Calculated properties

rVV10 gives a sheet of Zr2VS4Te2 (Cm) (1 layer) a D(E) averaged from about 0.2 eV below to about 0.2 eV above E_F of 0.490 states/eV per atom, a spin polarization around the Fermi energy of 77.69 % and a maximum local spin moment of 1.216 μB.
HSE06 predicts that an aluminum-on-silicon substitution (Al_Si) in Ge11Si (Pm) (substituted fraction x = 1/4) has a calculated maximum bandgap in the neighbourhood of the Fermi energy of 0.659 eV and a calculated energy gap between occupied and unoccupied states of 0.000 eV.
LDA gives the (010) surface plane of MnFe2Ni3 (Amm2) (6.9 Å thick) a magnetic moment of 1.66 μB per atom.
SevenNet-l3i5 (machine-learned potential) predicts that Hg substituting for Cd in Ca2CdBi2 (Cmc21) (1 in 6) has an energy of substitution of 0.27 eV.
r2SCAN gives the (101) surface plane of V5S4 (I4/m) (5.9 Å thick) a WF of 3.84 eV.
PBEsol gives ordered Cd0.2Zn0.8Se0.6Te0.4 (Imm2) a polycrystalline transverse sound velocity of 2.022 km/s and an elastic Debye temperature θ_D of 228.6 K.
PBEsol predicts that TiFeCuAl (F-43m) has a bulk elastic modulus of 175 GPa.
OFR2 predicts that a neutral missing hafnium atom (v_Hf) (8-fold site) in Hf2CoCu3Al2 (P3m1) (32-atom supercell, referenced to the pure elements) (remark: doubtful: it includes the strain energy of another functional's geometry) has an energy of formation of 3.55 eV.
PBEsol gives Cd substituting for Bi in MgCu4Bi (F-43m) (1 in 4) a D(E) averaged from about 0.4 eV below to about 0.4 eV above E_F of 0.239 states/eV per atom.
r2SCAN+D3(BJ) predicts that an atomically thin sheet of Bi3S4 (R-3m) (2 layers thick) has a D(E) averaged from about 0.2 eV below to about 0.2 eV above E_F of 0.319 states/eV per atom.
HSE06 gives the (11-20) surface plane of ULa2O6 (P-3m1) (7.8 Å thick) a mean NN distance of 2.154 Å, a slab thickness between the outermost nuclei of 5.958 Å and a separation of the closest pair of atoms of 1.951 Å.
r2SCAN+SOC gives the (11-20) surface plane of CaHgBr2 (R-3m) (10.4 Å thick) (remark: doubtful: it includes the strain energy of another functional's geometry) a specific surface energy of 0.19 J/m².
r2SCAN gives a (101) film of CaCoSb2 (about 8 Å thick (on the ordered crystal's own axes), with Bi for the outermost Sb) (remark: doubtful) a WF of 4.21 eV.
PBEsol predicts that ordered Cs1.5KLi0.5Bi (R-3m) has an atomic volume of 42.4 Å³ per atom.
r2SCAN predicts that a neutral indium-on-gallium antisite (In_Ga) (site 3 of 4) in InGa4NAs4 (Cm) (30-atom supercell, referenced to the pure elements) has an energy of formation of 0.47 eV.
BEEF-vdW predicts that MnCo2Al4 (R-3m) has a D(E) averaged from about 0.4 eV below to about 0.4 eV above E_F of 0.467 states/eV per atom and a maximum local spin moment of 2.770 μB.
LDA gives LaAgOSe (P4/nmm) an atomic volume of 18.8 Å³ per atom.
TM predicts that ThSi2 (P6/mmm) has a D(E) averaged from about 0.4 eV below to about 0.4 eV above E_F of 0.582 states/eV per atom.
PET-OMat-S (machine-learned potential) predicts that an arsenic-on-silicon substitution (As_Si) in ordered TaNiGe0.5Si0.5 (Pmc21) (substituted fraction x = 1/4) has an energy of substitution of 0.71 eV.
HSE06 gives La3TlC (Pm-3m) a D(E) averaged from about 0.4 eV below to about 0.4 eV above E_F of 0.481 states/eV per atom.
r2SCAN-L predicts that an indium-on-zinc substitution (In_Zn) (site 3 of 3) in Ca2Zn4Ga3Si (P-4m2) (substituted fraction x = 1/12) has a D(E) averaged from about 0.4 eV below to about 0.4 eV above E_F of 0.306 states/eV per atom.
r2SCAN gives a neutral missing platinum atom (v_Pt) (next to 6 Pt, 1 Sc and 7 Y) in Y5ScPt6 (C2/m) (24-atom host supercell) a D(E) averaged from about 0.4 eV below to about 0.4 eV above E_F of 0.550 states/eV per atom.
r2SCAN predicts that the (010) surface plane of cadmium germanium nitride (Pna21) (13.7 Å thick) has a calculated E_gap of 1.32 eV.
PBEsol+DMFT predicts that a neutral Pd-on-Fe antisite (site 1 of 4) in Fe15Pd (Pm-3m) (32-atom cell) has a largest paramagnetic-state d-shell local moment at long times of 2.254 μB and a max. instantaneous d moment of 2.593 μB.